Calculated properties

Pt (Fm-3m) was studied in EAM (force field), where its isotropic shear modulus μ (Hill approximation) equals 62.15 GPa, its E$_{VRH}$ equals 173.6 GPa, its second-order elastic constant C$_{11}$ equals 341.9 GPa, its second-order elastic constant C$_{12}$ equals 250.1 GPa and its second-order elastic constant C$_{44}$ equals 76.11 GPa. In the lab, Pt (Fm-3m) shows a shear modulus of 64 GPa (approximate, depends on sample preparation), a Young's modulus of 170 GPa (polycrystal, wire), a C11 of 346.7 GPa (single crystal, 300 K), a C12 of 250.7 GPa (cubic, single crystal) and a C44 of 76.5 GPa (fcc).
Within LDA, Na3BiSe4 (I-43m) is found to have an isotropic shear modulus μ (Hill approximation) of 5.55 GPa, an E$_{VRH}$ of 15.45 GPa, a second-order elastic constant C$_{11}$ of 33.73 GPa, a second-order elastic constant C$_{12}$ of 18.69 GPa, a second-order elastic constant C$_{44}$ of 4.52 GPa and a Poisson's ratio (Voigt–Reuss–Hill average) of 0.391.
Within PET-OMat-S (machine-learned potential), Al$_2$Au$_2$YK (Cm) is found to have an isotropic shear modulus μ (Hill approximation) of 22.61 GPa and an E$_{VRH}$ of 60.10 GPa.
Within PET-MAD-S 1.6+D3(BJ) (machine-learned potential), cadmium metavanadate (Fm$\bar{3}$m) is found to have an isotropic shear modulus μ (Hill approximation) of 101.0 GPa, an E$_{VRH}$ of 263.0 GPa, a second-order elastic constant C$_{11}$ of 416.4 GPa, a second-order elastic constant C$_{12}$ of 124.8 GPa, a second-order elastic constant C$_{44}$ of 78.64 GPa and a Poisson's ratio (Voigt–Reuss–Hill average) of 0.302.
Within SevenNet-0 (machine-learned potential), MgMnSe2 (I41/amd) is found to have an isotropic shear modulus μ (Hill approximation) of 27.42 GPa, an E$_{VRH}$ of 71.79 GPa, a Poisson's ratio (Voigt–Reuss–Hill average) of 0.309, a longitudinal wave velocity of the polycrystalline aggregate of 4.572 km s⁻¹, a transverse sound velocity v$_t$ of the polycrystalline aggregate of 2.404 km s⁻¹ and a Θ$_D$ (elastic) of 291.2 K.
Within rigid-ion Morse (force field), ScAlO3 (R32) (R32 order with 88% unlike pairs) is found to have an isotropic shear modulus μ (Hill approximation) of 103.9 GPa, an E$_{VRH}$ of 272.0 GPa, a second-order elastic constant C$_{11}$ of 402.1 GPa, a second-order elastic constant C$_{12}$ of 182.1 GPa, a second-order elastic constant C$_{13}$ of 150.2 GPa and a second-order elastic constant C$_{33}$ of 372.6 GPa. In the lab, ScAlO3 (perovskite, Pnma) shows a shear modulus of 140 GPa (isotropic aggregate value).
GeSSe (P3m1) was studied in rev-vdW-DF2, where its isotropic shear modulus μ (Hill approximation) equals 19.43 GPa, its E$_{VRH}$ equals 49.91 GPa, its second-order elastic constant C$_{11}$ equals 116.0 GPa, its second-order elastic constant C$_{12}$ equals 41.39 GPa, its second-order elastic constant C$_{13}$ equals 20.23 GPa and its second-order elastic constant C$_{33}$ equals 31.44 GPa.
B$_2$NP (P$\bar{4}$m2) was studied in MACE-MPA-0 (machine-learned potential) (remark: doubtful: it relaxed to a cell whose proportions differ from the given one's by over 8%), where its isotropic shear modulus μ (Hill approximation) equals 89.43 GPa, its E$_{VRH}$ equals 227.6 GPa, its second-order elastic constant C$_{11}$ equals 241.8 GPa, its second-order elastic constant C$_{12}$ equals 58.34 GPa, its second-order elastic constant C$_{13}$ equals 177.4 GPa and its second-order elastic constant C$_{33}$ equals 376.2 GPa.
RuSi$_2$ (Fm$\bar{3}$m) was studied in PET-OMat-S (machine-learned potential) (remark: doubtful: the cell is unstable against strain in DFT), where its isotropic shear modulus μ (Hill approximation) equals 43.79 GPa, its E$_{VRH}$ equals 120.9 GPa, its second-order elastic constant C$_{11}$ equals 214.8 GPa, its second-order elastic constant C$_{12}$ equals 145.2 GPa and its second-order elastic constant C$_{44}$ equals 51.10 GPa.
Within PBE+U, TiSiO4 (F-43m) is found to have an isotropic shear modulus μ (Hill approximation) of 24.46 GPa, an E$_{VRH}$ of 68.15 GPa, a second-order elastic constant C$_{11}$ of 127.3 GPa, a second-order elastic constant C$_{12}$ of 95.71 GPa and a second-order elastic constant C$_{44}$ of 32.82 GPa.
InGaSb2 (P3m1) was studied in PET-OMAD-S (machine-learned potential), where its isotropic shear modulus μ (Hill approximation) equals 21.38 GPa, its E$_{VRH}$ equals 55.15 GPa, its second-order elastic constant C$_{11}$ equals 72.20 GPa, its second-order elastic constant C$_{12}$ equals 31.81 GPa, its second-order elastic constant C$_{13}$ equals 24.41 GPa and its second-order elastic constant C$_{33}$ equals 88.30 GPa.
Within EAM (force field), TiNi austenite is found to have an isotropic shear modulus μ (Hill approximation) of 42.92 GPa, an E$_{VRH}$ of 116.0 GPa, a second-order elastic constant C$_{11}$ of 145.8 GPa, a second-order elastic constant C$_{12}$ of 121.5 GPa and a second-order elastic constant C$_{44}$ of 92.58 GPa. When TiNi (Pm-3m) is measured, the Young's modulus is 83 GPa (austenite), the C11 is 180 GPa (B2), the C12 is 150 GPa (B2) and the C44 is 40 GPa (B2). When TiNi (phase not stated) is measured, the shear modulus is 27 GPa (parent (austenite) phase).